DFT results

crystal & symmetry & case & theory & result & experiment \\
\hline
RbAu & Pm-3m & - & GGA-PBE & length of lattice vector a 4.198 Å; crystal density 6.340 g/cm³; average nearest-neighbor distance ⟨d$_{NN}$⟩ 3.635 Å; smallest interatomic separation 3.635 Å & a = 4.105 Å (CsCl type), density = 6.78 g/cm³ (CsCl type) \\
SnGeS$_{2}$Se$_{2}$ & Pm & free-standing 2D crystal, 1 layer & PBE+D3(BJ) & calculated direct gap E$_{g}$,dir 0.437 eV & - \\
zinc-blende SnGe & - & (110) slab, 11.0 Å film, hydrogen-capped & DFT-LDA & valence band maximum below the vacuum level 4.60 eV & - \\
WMoS$_{3}$Se & Pm & free-standing 2D crystal, 1 layer & GLLB-SC & calculated electronic band gap 2.30 eV & - \\
MgZnO$_{2}$ & C2/m & (010) slab, 7.5 Å film & RPBE & electron affinity 3.14 eV & - \\
Ag & R-3m & (0001) slab, 14.2 Å film & vdW-DF-cx & work function φ 4.64 eV & Ag (Fm-3m): work function = 4.7 eV (photoelectric) \\
hexagonal GaN & - & (11-20) slab, 11.1 Å film & SevenNet-l3i5 (machine-learned potential) & specific surface energy 1.58 J m-2 & - \\
Ti$_{7}$C$_{2}$N$_{5}$ & C2/m & - & GGA-PBEsol & length of lattice vector a 9.483 Å; b-axis length 4.221 Å; c lattice constant 6.689 Å; crystal density 5.377 g/cm³; average nearest-neighbor distance ⟨d$_{NN}$⟩ 2.101 Å; lattice angle β of the conventional cell 98.07 degrees & - \\
WSTe & R3m & - & PBE0@PBE & calculated electronic band gap 1.51 eV & - \\
Pb$_{5}$S$_{3}$Te$_{2}$ & R-3m & - & GGA-PBEsol & length of lattice vector a 4.321 Å; c lattice constant 52.84 Å; crystal density 8.090 g/cm³; average nearest-neighbor distance ⟨d$_{NN}$⟩ 3.012 Å; smallest interatomic separation 2.967 Å & - \\
AgCuI2 & P3m1 & (11-20) surface, 6.5 Å film & GGA-PBEsol & specific surface energy 0.06 J m-2 & - \\
RbBa$_{2}$PCl$_{2}$ & P-6m2 & (11-20) slab, 8.9 Å film & GGA-PBE & calculated electronic band gap 0.88 eV & - \\